Calculated properties

K2ScCrSe4 [#10] | r2SCAN+rVV10 shifted to the HSE06 gap | theoretical absorption threshold measured from the band-gap energy 0.33 eV | direct-transition absorption onset at α = 10 × 10⁴ cm⁻¹ 2.34 eV | direct optical absorption coefficient α at λ = 589 nm 1.0 per μm | photovoltaic efficiency limit of a 0.5 μm film from direct optical transitions 18.3 %